Crystal & Symmetry & Case & Method & Remark & Result \\
\hline
ScPd2Ga4 & R-3m & - & optB88-vdW & - & DOS within ~0.2 eV of E_F 0.372 states/eV per atom \\
LiSnNO & Pmmn & - & r²SCAN & - & computed lowest direct bandgap 1.742 eV \\
Cd4SSe3 & C2/m & - & r²SCAN & - & cell volume per atom 22 Å3/atom \\
TiNi3 & Pmmn & 15 GPa & LAK & doubtful: the average over energy may be far from the value at the Fermi level itself, and can even change the other way & DOS within ~0.2 eV of E_F 0.409 states/eV per atom \\